DFT results

Within rev-vdW-DF2//r²SCAN+rVV10, the etch step (*O)3Si(NH2) + HF(g) + HF(g) → (*O)3SiF + HF(g) + NH3(g) (HF replacing NH2, with a second HF as the proton's relay) on α-cristobalite SiO₂(101) surface with 4.9 NH₂ groups per nm² (1.63 nm² surface cell) (remark: not checked against measurements; the surface is metastable, as it has a lower form) is found to have a total adsorption energy of the two co-adsorbed reactants (negative for exothermic adsorption) of -1.39 eV, a reaction energy from separated reactants to separated products of -0.58 eV, a reaction energy from separated reactants to separated products at the most favorable site found of -0.75 eV, an energy of reaction from infinitely separated reactants to surface-bound products prior to desorption of -1.40 eV and an energy required to desorb both gaseous products of 0.82 eV.